With OFR2, we obtain for NbNi$_3$ [No. 11] a density of states within about 0.4 eV of the Fermi level of 0.587 states/eV per atom.